First-principles data

Compound	System	Theory	Remark	Harmonic vibrational frequency [1/cm]
amorphous SiO2 with 4.1 OH per nm²	band of the bend of OH bonded to Si (mixed with the motion of the slab's own bonds; Si-O stretch of OH bonded to Si; the 2nd highest in wavenumber of 3 such; one mode per cell) at the reacting site before the step O-H* + SiMe2(NMe2)2 → O-SiMe(NMe2)2* + CH4, 1.5 nm² cell	PBEsol	such values missed their lab check in r2SCAN+rVV10; one small patch, and a learned potential made the glass; less sure, as it couples to atoms that were held	853